First-principles data

compound  space group  system  functional  remark  result
V_O with added Cl near the a-SiO$_2$/a-InGaZnO$_4$ interface  -  5.6 Å into the amorphous SiO2 from interface 1  r2SCAN  one site in one model; shallow levels aren't counted  stable charge across the gap of amorphous InGaZnO4 1 e
a-GaZnO (Ga:Zn = 1:5)  -  O atom (bonded to 1 Ga and 2 Zn; 2.76 Å from the defect) at an O vacancy (charge +2; the missing O was bonded to 2 Ga and 1 Zn; nearest metals Ga at 2.1 Å, Zn at 2.6 Å, Zn at 3.0 Å, Ga at 3.3 Å and Zn at 3.4 Å)  HSE06 on r²SCAN geometries  such values missed their lab check; a learned potential made the glass  quadrupole coupling C_Q of ¹⁷O 6.68 MHz
monoclinic HfO$_2$  #14  Nb$_{Hf}$–V$_{O}$, charge -3, spin 1, on the O site with 3 Hf at a mean 2.08 Å, about C1 symmetry, nucleus: Hf with 6 O at 2.06 to 2.36 Å, 2.87 Å from the atom with the most spin  r²SCAN on HSE06 geometries  hardly checked against measurements for such a metal; the ground state is unsure; the isotropic part lacks core polarization  isotropic ¹⁷⁷Hf hyperfine coupling a -2.66 MHz; axial ¹⁷⁷Hf hyperfine coupling b (A∥ = a + 2b) 1.59 MHz
Ge(100)-(2×1), with one H on each dimer atom, after replacing 6.3 H per nm² by F  -  reaction H(surface) + 1/2 F2(g) → F(surface) + 1/2 H2(g), 1.28 nm² cell  HSE06//r²SCAN+rVV10  r2SCAN+rVV10 missed its lab check on metals  mean reaction energy (from zero up to this coverage) -2.99 eV
added fluorine atom in amorphous Ta$_{75}$Si$_{25}$  -  mean over cells, without zero-point energy  PBEsol on rescaled r²SCAN geometries  not checked against measurements; for H in metallic glasses such barriers are mostly above the measured ones; a learned potential made the glass  activation energy of permeation (per atom, from F2 gas) -0.67 eV
Mo  Im-3m  Si-H pair (Si on Mo's site and interstitial H), 108-site supercell  r2SCAN  not checked against measurements  binding energy (of the most stable configuration found, positive if they attract) 0.040 eV
outward diffusion of O at the Sc-terminated ScSi(010) surface  -  axes c < a < b, the most weakly bound atom of an adsorbed layer of 5.2 O atoms/nm² (3 per cell), with the others left on the surface, from its most stable site up to 2.15 Å deep to that on the surface  BEEF-vdW + harmonic transition-state theory on rescaled rev-vdW-DF2 geometries and vibrations  not checked against measurements  log10 of the rate constant in s⁻¹ (200 °C) 7.0; log10 of the rate constant in s⁻¹ (300 °C) 8.1; log10 of the rate constant in s⁻¹ (400 °C) 8.9
a-InZnO (In:Zn = 1:3)  -  Zn atom (bonded to 4 O; 3.64 Å from the defect) at an O vacancy (charge +2; the missing O was bonded to 4 Zn; nearest metals Zn at 1.9 Å, Zn at 2.1 Å, Zn at 2.4 Å, Zn at 2.9 Å and Zn at 2.9 Å)  HSE06 on r²SCAN geometries  such values missed their lab check; a learned potential made the glass  quadrupole coupling C_Q of ⁶⁷Zn -20.2 MHz
m-O$_2$Zr  -  Cl$_{O}$–Nb$_{Zr}$, charge +1, spin 1/2, on the O site with 3 Zr at a mean 2.09 Å, about C1 symmetry, nucleus: O with 1 Nb at 2.12 Å and 3 Zr at 2.18 to 2.43 Å, 2.12 Å from the atom with the most spin  HSE06  -  isotropic ¹⁷O hyperfine coupling a 0.77 MHz; axial ¹⁷O hyperfine coupling b (A∥ = a + 2b) -2.85 MHz; quadrupole coupling eQVzz/h of ¹⁷O 1.84 MHz; field-gradient asymmetry η 0.74; net spin on the atom (in its Voronoi cell) 0.019 electrons; net p spin on the atom (in its PAW sphere) 0.002 electrons
the gas-phase protolysis Ti(CH3O)2I2 + CH3OH → Ti(CH3O)3I + HI  -  -  transition-state theory with Eckart tunneling on ωB97M-V//ωB97X-D3(BJ)  this method missed its lab check on rates  log10 of the reaction probability per collision (100 °C, high-pressure limit) -5.0; log10 of the reaction probability per collision (200 °C, high-pressure limit) -5.1; log10 of the reaction probability per collision (300 °C, high-pressure limit) -5.2; log10 of the reaction probability per collision (400 °C, high-pressure limit) -5.2
ordered Hf$_{0.5}$Zr$_{0.5}$O$_2$  #7  C$_{O}$ center, on the O site with 2 Hf + 2 Zr neighbours at a mean 2.19 Å, net spin 0 μB at charge +4 and 1 μB at charge +3, in a metastable form at charge +4  HSE06  it has rearranged away from the named sites; the host also self-traps holes; such energies were too low in their lab check  vertical emission energy if radiative (hole capture at charge +3) 1.04 eV; vertical photoionization energy (hole release from charge +4) 3.97 eV
cubic InP  #216  Na$_{In}$ center, net spin 1 μB at charge -1 and 0 μB at charge -2  DD-r²SCAN + one-dimensional multiphonon theory with HSE06 coupling  from an extrapolated curve; such values missed their lab check badly, and real capture can be far faster  direct multiphonon capture cross-section at 300 K (electron capture at charge -1) 6.6e-21 cm²
cubic ordered In$_{0.25}$Al$_{0.75}$P  #215  Sn$_{P}$ center, an ordered alloy  r2SCAN  -  distance from the Sn atom to its nearest neighbour, Al (charge 0) 2.57 Å; displacement of the Sn atom from the lattice site (charge 0) 0.09 Å
NbAl3  I4/mmm  Ti on Nb's site  r2SCAN  -  Bader charge of Ti 0.82 e; magnetic moment of Ti 0 μB; relaxation volume -0.2 Å³; shortest Ti-Al distance 2.69 Å
theta-Al$_2$O$_3$  #12  vacancy-assisted diffusion of substitutional Zn on Al sites, path: the lowest for long-range travel along one line, charge -4  r2SCAN  the pair may not be bound; a rival form or path lies close; not checked against measurements  migration volume (positive if pressure raises the barrier) 12.1 Å³; slope of the migration barrier with tensile biaxial strain in the (001) plane -289 meV/%; slope of the migration barrier with tensile strain under uniaxial stress along [100] 39 meV/%
trivalent Si center back-bonded to two Si atoms and one O atom near the Si(001)/HfO$_2$ interface  -  0.4 Å into the Si from interface 1, the upper (001) face of Si against HfO2, total charge 0, reaction: Si• + H2 → Si-H + H  RPBE  one path at one site in one model; the same calculation in HSE06 missed its lab check  reaction energy from separated reactants to separated products 1.18 eV
second transition state in the aqueous cleavage of the Si-O bond of Si(OH)2F-OH by F⁻  -  3 further explicit waters, etchant at 1 mol/L, associative path; at this point: Si-O breaks and H transfer  B3LYP-D4/C-PCM  -  magnitude of the imaginary frequency 113 cm-1
gas-phase protolysis Rh(EtCp)(chd) + HBr → Rh(chd)Br + EtCpH  -  EtCpH: 1-ethylcyclopentadiene, chd: 1,3-cyclohexadiene  transition-state theory with Eckart tunneling on PW6B95-D3(BJ)//ωB97X-D3(BJ)  the same calculation in ωB97M-V missed its lab check on rates  log10 of the rate constant in cm³ molecule⁻¹ s⁻¹ (100 °C, high-pressure limit) -22.1; log10 of the rate constant in cm³ molecule⁻¹ s⁻¹ (200 °C, high-pressure limit) -20.3; log10 of the rate constant in cm³ molecule⁻¹ s⁻¹ (300 °C, high-pressure limit) -19.2; log10 of the rate constant in cm³ molecule⁻¹ s⁻¹ (400 °C, high-pressure limit) -18.4
reaction of H$_3$PO$_4$ with Sn(OH)(OSnOH) in water to give P(O)(OH)$_2$(OSnOH) and Sn(OH)$_2$  -  undissociated molecules at 1 mol/L in pure water, no explicit solvent  ωB97M-V/C-PCM//B3LYP-D4  checked against only a few measurements  Gibbs energy of reaction at 25 °C -29.2 kJ/mol
fluorine incorporated in place of oxygen in the amorphous InGaZnO$_4$ network  -  at an O site originally bonded to Ga at 1.93 Å, Zn at 1.95 Å, Ga at 1.97 Å  HISS  a learned potential made the glass; not checked against measurements; one site in one model  Fermi level, counted upwards from the conduction band minimum, at which the ion takes two electrons and parts into a neutral O vacancy and a distant ion (charge +1) 0.53 eV
a Ge dangling bond (backed by two Si and one Ge) near the interface of SiO2 on relaxed Si0.5Ge0.5(001)  -  0.9 Å into the Si0.5Ge0.5 from interface 1, total charge 0, reaction: Ge-H + H′2 → Ge-H′ + HH′  RPBE + transition-state theory with a kT/h prefactor  one path at one site in one model; HSE06 and r2SCAN have different tops; the same calculation in HSE06 missed its lab check  log10 of the zero-point-corrected forward rate per second (at 125 °C) -28.4; log10 of the zero-point-corrected forward rate per second (at 400 °C) -11.3; log10 of the zero-point-corrected reverse rate per second (at 125 °C) -28.4; log10 of the zero-point-corrected reverse rate per second (at 400 °C) -11.3
amorphous phase of In-Ga-Zn-O with 5:1:6 cation stoichiometry  -  O atom (bonded to 1 Ga and 2 Zn; 3.20 Å from the defect) at interstitial H (charge +1; as a hydroxyl; nearest metals Ga at 2.6 Å, In at 2.7 Å, In at 2.8 Å, In at 2.9 Å and Zn at 3.3 Å)  r2SCAN  such values missed their lab check; a learned potential made the glass  quadrupole coupling C_Q of ¹⁷O 5.13 MHz; field-gradient asymmetry η 0.81
antipolar orthorhombic Pbca ZrO$_2$ with 3.12% uncompensated O vacancies on the O sites  -  clamped to the polar phase's (111) plane at -2% biaxial strain, in its own lowest orientation, Zr32O62 cell  HSE06 on r²SCAN+rVV10 geometries  not checked against measurements  highest filled level relative to the polar Pca21 film's (aligned at the anions) 0.19 eV; lowest empty level relative to the polar Pca21 film's (aligned at the anions) -0.18 eV
intralayer interstitial Mo_i in unsupported monolayer MoSi$_2$N$_4$  -  -  r²SCAN+rVV10  such values missed their lab check  transition level above valence band (+2/+1) -0.40 eV; transition level below conduction band (+2/+1) 2.31 eV; transition level relative to the vacuum level (+2/+1) -5.88 eV